Calculated properties

Formula  Space group  System  Functional  Remark  Result
orthorhombic KLiCdTe₂  Cmc2₁  -  r2SCAN+rVV10  -  density 4.49 g/cm³; energy above competing phases 30 meV/atom; cohesive energy 2.74 eV/atom
BaTm2Se4  Pnma  -  G0W0 with the Wannier-Mott model (from r2SCAN)  -  energy of the lowest direct exciton by G0W0 and the Bethe-Salpeter equation 2.67 eV
tetragonal Pt₆Si₂P  I4/mmm  (001) slab  the study of adsorption in HSE06 (starting from r2SCAN's structures)  -  adsorption energy of H by HSE06 -0.40 eV; adsorption energy of S by HSE06 0.22 eV; adsorption energy of H less that of S by HSE06 -0.62 eV
RuTeS  P213  -  r2SCAN+rVV10  -  volume 18.3 Å³/atom
triclinic NiTi₇V₇O₂₄(PO₄)  P1  -  r2SCAN+U  -  largest atomic moment 1.67 μB; magnetisation 0.00 T; lead of parallel spins over the best other order -7 meV per magnetic atom
rhombohedral Na₃CrGe₁₂Te₁₆  R3m  -  r²SCAN  -  bulk modulus 27 GPa
orthorhombic Li₃Ta₂VO₆  Cmcm  interstitial H (Hᵢ)  r2SCAN, against HSE06's band edges  -  defect's donor level, below the conduction-band bottom 1.33 eV; defect's acceptor level, above the valence-band top 1.55 eV; defect's deepest level, from the nearer band edge 0.76 eV
orthorhombic SrRhGe₃  Cmmm  (101) slab  r²SCAN  -  work function 3.59 eV
tetragonal Zn₃MoN₄  I-42m  -  HSE06  -  theoretical band gap 2.88 eV
Pt2Cu  Pnma  (101) surface  r2SCAN+rVV10  -  work function 5.26 eV
trigonal MnCoAs₂  P-3m1  (10-10) slab  RPBE  on (10−10), C next to Mn, H to Co and Mn  barrier to splitting gaseous CH4 in RPBE 1.57 eV; transition-state energy for splitting CH4 in RPBE 1.57 eV; energy of CH4's fragments side by side in RPBE 1.49 eV
tetragonal Nb₄AlSb₂  I4/mcm  -  r²SCAN  -  formation energy -0.40 eV/atom
orthorhombic Mg₂Rh₂Hg  Cmcm  (010) slab  learned potential, on a structure that it relaxed and DFT didn't  -  adsorption energy of CO by a learned potential, on a structure that it relaxed and DFT didn't -0.09 eV
Nd2Ti2O7  Fd-3m  -  r²SCAN  -  shear modulus 103 GPa; Young's modulus 264 GPa
monoclinic Zr₅TaC₆  C2/c  -  r²SCAN  -  magnetic moment 0.00 μB/atom
Nb9O21(PO4)  C2  (11-1) surface  r²SCAN  -  surface energy 0.98 J/m2